Simulation summary

| compound | symmetry | method | result |
|---|---|---|---|
| Sn2PbGe3Te6 | P1 | GGA-PBEsol | transverse speed of sound in a polycrystal 1.871 km/s; elastic Debye temperature 200.9 K |
| trigonal Mo$_4$Se$_5$Te$_3$ | No. 156 | HSEsol | calculated smallest direct gap 0.780 eV |